First-principles data

Within LDA, RuCo<sub>2</sub>NiSi<sub>8</sub> [C2/m] is found to have a density of states within about 0.4 eV of the Fermi energy of 0.367 states/eV per atom.
Within TPSS, WTi<sub>4</sub>C<sub>5</sub> [R-3m] is found to have a density of states within about 0.2 eV of the Fermi energy of 0.240 states/eV per atom.